First-principles data

Sn2Mn2Sm [I4/mmm] | SevenNet-0 (machine-learned potential) (remark: not the ground state) | K_0: 61 GPa
Pt7Ge [Fm-3m], uniaxial [110] strain of -2% | r2SCAN meta-GGA | density of electronic states g(E) within roughly 0.2 eV on either side of the Fermi level: 1.027 states/eV per atom | strain energy: 3.012 meV/atom | uniaxial stress (tension positive): -3.817 GPa
PdCo4Pt2 [R3m] | r2SCAN meta-GGA | density of electronic states g(E) within roughly 0.2 eV on either side of the Fermi level: 0.903 states/eV per atom | spin polarization near the Fermi level: -66.74 % | max. atomic spin moment m_s: 2.104 Bohr magnetons
B3 BeSe, (111)-plane biaxial strain: -2% | GLLB-SC | electron band mass: 0.35 mₑ
Sn4CuLiNbHf [Pmm2] | rSCAN | density of electronic states g(E) within roughly 0.2 eV on either side of the Fermi level: 0.229 states/eV per atom
Y6WO12 [R-3] | HSE06 hybrid DFT | computed band gap: 4.48 eV
Cd5Zn2Se3Te4 [Imm2] | PET-MAD-S 1.6 (machine-learned potential) (remark: without LO-TO splitting) | highest phonon wavenumber at q = 0 (without LO–TO splitting): 158 cm-1
WV2Si6 [C222], uniaxial [001] strain of -1% | rMS-RPBEl | density of electronic states g(E) within roughly 0.2 eV on either side of the Fermi level: 0.415 states/eV per atom
C14H12N2O4 [P-1], P = 3 GPa | PET-OMAD-S+D3(BJ) (machine-learned potential) (remark: without LO-TO splitting) | highest phonon wavenumber at q = 0 (without LO–TO splitting): 3148 cm-1
LaIr2AsSi [I4mm] | HSE06 hybrid DFT | density of electronic states g(E) within roughly 0.2 eV on either side of the Fermi level: 0.262 states/eV per atom
SnHgSeTe [P6_3mc], P = 4.5 GPa | r2SCAN+rVV10 | a: 4.059 Å | cell length c: 16.16 Å | density: 7.572 g/cm^3 | mean nearest-neighbour distance: 2.691 Å | shortest Hg nearest-neighbour distance: 2.607 Å | longest Hg bond length in the first coordination shell: 2.698 Å
SrSbAsO6 [P312] | r2SCAN meta-GGA | optical transition energy (median): 10.64 eV
Pt2Sn2VS10 [P-3m1] | r2SCAN+rVV10 | total magnetic moment per atom: 0.07 μB/atom
Pb5GeO8 [P-1], (001)-plane biaxial strain: +2% | rev-vdW-DF2 | electron band mass: 1.51 mₑ
Cu3AlTi [R3m], ordering with R3m symmetry, 50% of pairs unlike | SevenNet-0 (machine-learned potential) | formation enthalpy: -0.21 eV per atom
Ni5Co3 [P4/mmm], in the unit cell of Co3Cu5 | DFT (PBEsol) (remark: doubtful) | MCA energy (positive for easy-axis anisotropy): 0.063 meV/atom | K_u: 0.913 MJ/m³
Ga2AlIn3N3Sb3 [P31m] | DFT (PBEsol) | K_0: 71 GPa
Al5CuPt4 [P4/mmm] | DFT (PBEsol) | density of electronic states g(E) within roughly 0.2 eV on either side of the Fermi level: 0.287 states/eV per atom
Sr4Rh3P [Pmm2] | PET-OMat-S (machine-learned potential) | VRH shear modulus G: 17.48 GPa | E_VRH: 46.17 GPa | Voigt-Reuss-Hill Poisson ratio ν_VRH: 0.321 | longitudinal acoustic velocity (polycrystalline average): 3.558 km/s | S-wave velocity of the polycrystalline material: 1.827 km/s | θ_D from the mean sound velocity: 202.2 K
HfTe2 [P6_3mc] | WC | density of electronic states g(E) within roughly 0.2 eV on either side of the Fermi level: 0.281 states/eV per atom
Mo2P [I4/mcm] | SG4 | lowest zone-centre optic mode frequency (negative when imaginary): 147.6 cm-1
BAl2P2As [P3m1] | TPSS | hole effective mass (harmonic mean over directions): 0.325 mₑ
LaAuO2 [Pnnm] | AM05 (remark: doubtful) | hole effective mass (harmonic mean over directions): 0.990 mₑ
PdCo2Fe4Mn [I4/mmm] | DFT (PBEsol) | density of electronic states g(E) within roughly 0.2 eV on either side of the Fermi level: 0.841 states/eV per atom | spin polarization near the Fermi level: -28.73 % | max. atomic spin moment m_s: 2.758 Bohr magnetons